First-principles data

Mo5Al3 (I4/mcm), (001) facet, 6.6-Å-thick slab | r2SCAN meta-GGA | mean distance to the nearest neighbour 2.604 Å | distance between the film's outermost nuclei 4.947 Å | shortest distance between two atoms 2.456 Å
SrRh2Ga2 (I4/mmm), (100) facet, 6.5-Å-thick slab | r2SCAN meta-GGA | mean distance to the nearest neighbour 2.593 Å | distance between the film's outermost nuclei 4.448 Å | shortest distance between two atoms 2.383 Å
α-Zr2N2S, (11-20) facet, 7.2-Å-thick slab | HSE06 hybrid DFT | mean distance to the nearest neighbour 2.183 Å | distance between the film's outermost nuclei 5.600 Å | shortest distance between two atoms 2.021 Å
AuGeTe4, (100) film, about 10 Å thick (on the ordered crystal's own axes), with S for the outermost Te | DFT (PBEsol) | mean distance to the nearest neighbour 2.548 Å | height between the outermost atoms 7.391 Å | distance from a replaced site to the nearest atom of the rest of the film 2.354 Å
L12 Fe3Ni, (111) facet, 4.0-Å-thick slab | DFT (PBEsol) | mean distance to the nearest neighbour 2.457 Å | distance between the film's outermost nuclei 2.119 Å | shortest distance between two atoms 2.455 Å
K2AgVCl6 (P-3m1), (10-10) facet, 5.9-Å-thick slab | r2SCAN meta-GGA | mean distance to the nearest neighbour 2.581 Å | distance between the film's outermost nuclei 3.825 Å | shortest distance between two atoms 2.407 Å
SrAu4ZnIn (I-4m2), (100) facet, 7.1-Å-thick slab | r2SCAN meta-GGA | mean distance to the nearest neighbour 2.782 Å | distance between the film's outermost nuclei 5.836 Å | shortest distance between two atoms 2.695 Å
VRuCoGa (F-43m), (110) surface, 6.2 Å film | r2SCAN meta-GGA (remark: doubtful) | mean distance to the nearest neighbour 2.463 Å | distance between the film's outermost nuclei 4.606 Å | shortest distance between two atoms 2.420 Å
Y5Zn (P4/mmm), (110) facet, 7.5-Å-thick slab | DFT (PBEsol) | mean distance to the nearest neighbour 3.182 Å | distance between the film's outermost nuclei 4.830 Å | shortest distance between two atoms 2.947 Å
tetragonal germanium monophosphide, (110) facet, 7.5-Å-thick slab | r2SCAN meta-GGA | mean distance to the nearest neighbour 2.369 Å | distance between the film's outermost nuclei 5.039 Å | shortest distance between two atoms 2.359 Å
Ba2MgF6 (P-3m1), (10-10) facet, 5.0-Å-thick slab | HSE06 hybrid DFT | mean distance to the nearest neighbour 2.152 Å | distance between the film's outermost nuclei 3.371 Å | shortest distance between two atoms 1.957 Å
Rh5AgIn4 (P4/mmm), (101) facet, 9.4-Å-thick slab | r2SCAN meta-GGA | mean distance to the nearest neighbour 2.677 Å | distance between the film's outermost nuclei 8.591 Å | shortest distance between two atoms 2.589 Å
FePt2 (I41/amd), (001) surface, 23.0 Å film | DFT (PBEsol) | mean distance to the nearest neighbour 2.672 Å | distance between the film's outermost nuclei 21.08 Å | shortest distance between two atoms 2.648 Å
FeCo8 (I4/mmm), (100) surface, 3.7 Å film | DFT (PBEsol) | mean distance to the nearest neighbour 2.304 Å | distance between the film's outermost nuclei 2.259 Å | shortest distance between two atoms 2.247 Å
Y4Sc3 (I4/mmm), (101) facet, 10.2-Å-thick slab | DFT (PBEsol) | mean distance to the nearest neighbour 3.215 Å | distance between the film's outermost nuclei 9.730 Å | shortest distance between two atoms 3.048 Å
ordered HfS1.5Te0.5 (C2/m), atomically thin sheet, N = 2 layers | HSE06+D3 | mean distance to the nearest neighbour 2.583 Å | height between the outermost atoms 9.759 Å | mean spacing of the layers 6.145 Å
Zr2PdSe6 (C2/m), (100) facet, 9.9-Å-thick slab | r2SCAN meta-GGA | mean distance to the nearest neighbour 2.516 Å | distance between the film's outermost nuclei 10.27 Å | shortest distance between two atoms 2.353 Å
MgFeRhPt (F-43m), (110) facet, 8.6-Å-thick slab | r2SCAN meta-GGA | mean distance to the nearest neighbour 2.582 Å | distance between the film's outermost nuclei 7.106 Å | shortest distance between two atoms 2.526 Å
Ta3W4Mo (P4/mmm), (110) facet, 6.8-Å-thick slab | r2SCAN meta-GGA | mean distance to the nearest neighbour 2.723 Å | distance between the film's outermost nuclei 4.517 Å | shortest distance between two atoms 2.661 Å
Hf2PdCu2 (P4/mbm), (100) facet, 6.8-Å-thick slab | r2SCAN meta-GGA | mean distance to the nearest neighbour 2.565 Å | distance between the film's outermost nuclei 5.351 Å | shortest distance between two atoms 2.474 Å
MgCd2ZnSe4 (P3m1), (11-20) facet, 6.3-Å-thick slab | HSE06 hybrid DFT | mean distance to the nearest neighbour 2.517 Å | distance between the film's outermost nuclei 4.683 Å | shortest distance between two atoms 2.377 Å
Sc6SiSe5 (C2/m), (010) facet, 5.7-Å-thick slab | r2SCAN meta-GGA | mean distance to the nearest neighbour 2.628 Å | distance between the film's outermost nuclei 4.014 Å | shortest distance between two atoms 2.515 Å
Rh4NiZn (C2/m), (010) facet, 11.8-Å-thick slab | r2SCAN meta-GGA | mean distance to the nearest neighbour 2.555 Å | distance between the film's outermost nuclei 10.36 Å | shortest distance between two atoms 2.508 Å
SrAu6Ge (R-3m), (10-10) facet, 9.9-Å-thick slab | r2SCAN meta-GGA | mean distance to the nearest neighbour 2.674 Å | distance between the film's outermost nuclei 8.283 Å | shortest distance between two atoms 2.465 Å
Hf3Te2 (I4/mmm), atomically thin sheet, 1-layer-thick film | r2SCAN+D3(BJ) | mean distance to the nearest neighbour 2.943 Å | height between the outermost atoms 6.054 Å | lattice constant a 3.683 Å
Mg5La6Ag (Cmmm), (010) facet, 16.5-Å-thick slab | r2SCAN meta-GGA | mean distance to the nearest neighbour 3.325 Å | distance between the film's outermost nuclei 13.99 Å | shortest distance between two atoms 3.161 Å
LiTlCl4 (C2/m), atomically thin sheet, N = 2 layers | HSE06+D3 | mean distance to the nearest neighbour 2.492 Å | height between the outermost atoms 8.937 Å | mean spacing of the layers 5.982 Å
CoCuInBi (Pmc21), (110) surface, 16.1 Å film | DFT (PBEsol) | mean distance to the nearest neighbour 2.546 Å | distance between the film's outermost nuclei 15.58 Å | shortest distance between two atoms 2.285 Å
Pt5Al (C2/m), (100) surface, 17.2 Å film | r2SCAN meta-GGA | mean distance to the nearest neighbour 2.649 Å | distance between the film's outermost nuclei 15.04 Å | shortest distance between two atoms 2.593 Å
Ru2ZnO6 (P42/mnm), (101) facet, 8.1-Å-thick slab | r2SCAN meta-GGA | mean distance to the nearest neighbour 1.838 Å | distance between the film's outermost nuclei 8.666 Å | shortest distance between two atoms 1.668 Å
Sc4CNO2 (I4/mmm), (100) facet, 11.2-Å-thick slab | r2SCAN meta-GGA | mean distance to the nearest neighbour 2.198 Å | distance between the film's outermost nuclei 9.164 Å | shortest distance between two atoms 2.145 Å
CrNiP (Pnma), (010) facet, 7.0-Å-thick slab | DFT (PBEsol) (remark: not the ground state) | mean distance to the nearest neighbour 2.240 Å | distance between the film's outermost nuclei 5.367 Å | shortest distance between two atoms 2.180 Å